Calculated properties

[r2SCAN+D4] Fr2Te3(110) slab (Cmc2_1), 6.9 Å film: calculated electronic band gap = 1.38 eV
[r2SCAN+D3(BJ)-ATM] ZrSnO4 (I-4m2), (100) surface, 4.0 Å film: calculated electronic band gap = 3.42 eV
[PBEsol] MgTiNi2Bi2 (I-42d): calculated electronic band gap = 0.29 eV
[rev-vdW-DF2] kaolinite H4Al2Si2O9, nanosheet, 1 layer: calculated electronic band gap = 4.00 eV
[LDA] CoRhAs2S2 (P21): calculated electronic band gap = 0.78 eV
[HSE06] Hf2N (P-3m1), (10-10) surface, 13.9 Å film: calculated electronic band gap = 0.00 eV
[HSE06] Zr6Ga2Al, (10-10) slab, about 13 Å thick (on the ordered crystal's own axes), with In for the outermost Ga: calculated electronic band gap = 0.00 eV
[r2SCAN+D3(BJ)-ATM] BeZnGe2As4(100) slab (I-4), 11.0 Å film: calculated electronic band gap = 0.94 eV
[PBEsol] Sc6ZnTe2 (P-62m): calculated electronic band gap = 0.00 eV
[r²SCAN] Co2Ni3(110) slab (I4/mmm), 3.4 Å film: calculated electronic band gap = 0.00 eV
[HSE03] Ti5Se4 (I4/m): calculated electronic band gap = 0.00 eV
[PBEsol] Mn2Co(001) slab (I4_1/amd), 20.8 Å film (remark: not the ground state; doubtful): calculated electronic band gap = 0.00 eV
[r2SCAN+SOC] SrSn2Te3 (C2/m): calculated electronic band gap = 0.73 eV
[v2-sregTM] HfAgGe2 (P4/nmm): calculated electronic band gap = 0.00 eV
[SG4] MgHg3SeTe3 (Cm): calculated electronic band gap = 0.00 eV
[HSE06] Mg4GaSn5 (P4/mmm), (110) surface, 9.4 Å film: calculated electronic band gap = 0.00 eV
[HISS] Sb2SSeTe (C2/m), nanosheet, 3 layers: calculated electronic band gap = 0.50 eV
[PBEsol+DMFT] LiTaCoGa(110) slab (F-43m), 4.1 Å film: calculated electronic band gap = 0.00 eV
[HSE06] Ba2SrMnSO5 (I4mm): calculated electronic band gap = 0.00 eV
[PBEsol] GaAlN2 (Pna2_1): calculated electronic band gap = 3.01 eV
[r²SCAN] Bi2InS4Cl (C2/m): calculated electronic band gap = 2.05 eV
[HSE06@PBE] WZ AlAs(11-20) slab, 18.0 Å film: calculated electronic band gap = 2.17 eV; vs expt.: bulk AlAs (F-43m): band gap = 2.2 eV (0 K)
[HSEsol] Cd2Zn3S3Se2 (R3m): calculated electronic band gap = 1.59 eV
[HSE06] K5LiSb2 (R-3m): calculated electronic band gap = 1.12 eV